Zr-Ir compound Zr2Ir (space group I4/mcm, tetragonal), Si-for-Ir substitution (SiIr), 1 of 8 replaced
functional: DFT (PBEsol)
energy of substitution: -0.10 eV